Calculated properties

crystal & space group & functional & remark & bulk bandgap retention at the surface with a semilocal functional [%] \\
\hline
ordered Mg₀.₅Cd₀.₅SiAs₂ & Pc, monoclinic & derived from a search for surface states (r2SCAN) & - & 79 \\
In1 Mg4 P1 Te4 & Cmc2₁, orthorhombic & derived from a search for surface states (r2SCAN) & may differ on a face or cut of like energy & 100 \\
ordered BeSe₀.₅S₀.₅ & R3m, rhombohedral & derived from a search for surface states (r2SCAN) & may differ on a face or cut of like energy & 92 \\
Ca3 Cd1 Mg1 O5 & Cm, monoclinic & derived from a search for surface states (r2SCAN) & - & 84 \\
Cu2 Ga2 P4 S4 Si3 & P-4, tetragonal & derived from a search for surface states (r2SCAN) & - & 100 \\
Be1 O9 Si4 & Ccc2, orthorhombic & derived from a search for surface states (r2SCAN) & - & 92 \\
Ga4Hf3O12 & C2/m & derived from a search for surface states (r2SCAN) & may differ on a face or cut of like energy & 79 \\
delafossite CuScO2 & R-3m & derived from a search for surface states (r2SCAN) & - & 96 \\